Calculated properties

[DFT (LDA)] TiTe2 (R-3m), neutral Te-on-Ti antisite, 36-atom cell: density of states within about 0.4 eV of the Fermi level = 0.530 states/eV per atom
[DFT-r2SCAN] YZnSn (P6_3/mmc), In-on-Sn substitution (InSn), 1 in 12: density of states within about 0.4 eV of the Fermi level = 0.157 states/eV per atom
[HISS] Y2Pt4NiGa3 (C222), Al-on-Ga substitution (AlGa) (8-fold site), 1 in 9: density of states within about 0.4 eV of the Fermi level = 0.360 states/eV per atom
[BLYP] AuAg14Bi (Amm2), neutral Bi-on-Ag antisite (site 5 of 7), 32-atom cell: density of states within about 0.4 eV of the Fermi level = 0.264 states/eV per atom
[DFT-PBEsol] VPd3 (Pm-3m), Mn substituting for V, 1 in 8: density of states within about 0.4 eV of the Fermi level = 0.914 states/eV per atom, spin polarisation near the Fermi level = 64.76 %, net spin moment of the cell = 11.38 μB, largest spin moment on one atom = 3.949 μB
[DFT-PBEsol] Rh2PtAl (I-4m2): density of states within about 0.4 eV of the Fermi level = 0.991 states/eV per atom
[DFT-HSE06] Ni3Pd3AgBi (Amm2): density of states within about 0.4 eV of the Fermi level = 0.304 states/eV per atom, spin polarisation near the Fermi level = -5.17 %, largest spin moment on one atom = 1.019 μB
[DFT-r2SCAN] HfCo2Ga (P4/mmm) (remark: doubtful: the average over energy may be far from the value at the Fermi level itself, and can even change the other way): density of states within about 0.4 eV of the Fermi level = 0.647 states/eV per atom
[OFR2] Zr3TiN4 (Cmmm), neutral Ti vacancy (VTi), 32-atom cell: density of states within about 0.4 eV of the Fermi level = 0.321 states/eV per atom
[DFT-HSE06] La2Rh2Au (Cmmm), neutral Au on the Rh site (AuRh), 25-atom cell: density of states within about 0.4 eV of the Fermi level = 0.520 states/eV per atom
[SG4] Sc4Pd2NiZn (R-3m): density of states within about 0.4 eV of the Fermi level = 0.745 states/eV per atom
[vdW-DF3-opt2] Au7In3 (P-3c1): density of states within about 0.4 eV of the Fermi level = 0.259 states/eV per atom
[HSE12s] Hf5S2Se6Te2 (P3m1), As-on-Te substitution (AsTe) (site 1 of 2), 1 in 6: density of states within about 0.4 eV of the Fermi level = 0.086 states/eV per atom
[DFT-HSE06] Sr2IrPt3Ge4 (P-4m2), neutral Sr interstitial, 30-atom cell: density of states within about 0.4 eV of the Fermi level = 0.288 states/eV per atom
[DFT-PBEsol] TaW3GeSi7 (P4mm), Nb substituting for W (next to 10 Si), 16.7% Nb: density of states within about 0.4 eV of the Fermi level = 0.236 states/eV per atom
[r²SCAN+SOC] SrAgSi (I-4m2), Au substituting for Ag, 1 in 10: density of states within about 0.4 eV of the Fermi level = 0.512 states/eV per atom
[DFT-PBEsol] Mg9Si5 (P63/m), Cu substituting for Mg (11-fold site), 1 in 18: density of states within about 0.4 eV of the Fermi level = 0.195 states/eV per atom
[DFT (LDA)] Cr3As (Pm-3n), neutral interstitial C atom (C_{i}), 32-atom cell: density of states within about 0.4 eV of the Fermi level = 0.937 states/eV per atom
[rev-vdW-DF2] L12 VIr3, In-on-vanadium substitution (In_{V}), 1 in 8: density of states within about 0.4 eV of the Fermi level = 0.644 states/eV per atom
[BLYP] Ba2YAg3Bi4 (P-4m2): density of states within about 0.4 eV of the Fermi level = 0.408 states/eV per atom
[DFT-r2SCAN] AgCu2I4 (P-42m), Zn-on-Cu substitution (ZnCu), 1 in 8: density of states within about 0.4 eV of the Fermi level = 0.694 states/eV per atom
[PBEsol+D3(BJ)] Ca3Mg7Zn4 (C2/m): density of states within about 0.4 eV of the Fermi level = 0.560 states/eV per atom
[DFT-r2SCAN] Nb4NiP (P4/mcc): density of states within about 0.4 eV of the Fermi level = 0.789 states/eV per atom
[N12] CaCu2Sb2O4Se2 (I4/mmm): density of states within about 0.4 eV of the Fermi level = 0.383 states/eV per atom
[SCAN+rVV10] SnSb3 (Pmm2), As-on-Sb substitution (AsSb) (next to 2 Sb and 4 Sn), 1 in 24 (remark: doubtful: the cells may differ in a second way, such as a distortion that only some of them made, so their differences needn't come from the stated change): density of states within about 0.4 eV of the Fermi level = 0.456 states/eV per atom
[DFT-r2SCAN] CoNi8 (I4/mmm), Pt-on-Ni substitution (PtNi) (next to 1 Co and 11 Ni), 1 in 24: density of states within about 0.4 eV of the Fermi level = 1.072 states/eV per atom, spin polarisation near the Fermi level = -73.72 %, net spin moment of the cell = 23.6 μB, largest spin moment on one atom = 2.091 μB
[DFT-PBEsol] Mg2PtGaO6 (R3): density of states within about 0.4 eV of the Fermi level = 0.435 states/eV per atom
[DFT-HSE06] Rb2PdPtO4 (Pm), neutral Rb vacancy (next to 6 O and 3 Pt), 32-atom cell (remark: doubtful: the average over energy may be far from the value at the Fermi level itself, and can even change the other way): density of states within about 0.4 eV of the Fermi level = 0.386 states/eV per atom
[optB88-vdW] Ca2Cu3Ga2 (C2/m), Sn-on-Ga substitution (SnGa), 1 in 8: density of states within about 0.4 eV of the Fermi level = 0.455 states/eV per atom
[WC] face-centered cubic Pt: density of states within about 0.4 eV of the Fermi level = 1.537 states/eV per atom
[DFT-r2SCAN] Heusler HfCu2Al (Fm-3m), neutral Cu vacancy, 32-atom cell: density of states within about 0.4 eV of the Fermi level = 0.277 states/eV per atom
[rev-vdW-DF2] Ba2Au3Zn4Sn (C222), Cu-on-Zn substitution (CuZn) (site 2 of 3), 1 in 12: density of states within about 0.4 eV of the Fermi level = 0.491 states/eV per atom